Simulation summary

| Formula | Case | Theory | Remark | Calculated median electronic gap at k = 0 including band tails [eV] |
|---|---|---|---|---|
| a-GeSe | 5 cells, 104 atoms per cell | rev-vdW-DF2 on r2SCAN+rVV10 geometries | a learned potential made the glass | 0.73 |